First-principles data

At the r2SCAN level, La2GdNi6 [P-3m1] shows an atomic volume of 15.9 Å³/atom.

At the r2SCAN level, La2Rh3B2 [Cmcm] (no spin) shows an atomic volume of 17.3 Å³/atom.

According to r2SCAN, TiCaBaGeO₆ [R3m] has an atomic volume of 11.6 Å³/atom.

According to r²SCAN+rVV10, CuCaO₂Br [Cmcm] has an atomic volume of 16.9 Å³/atom.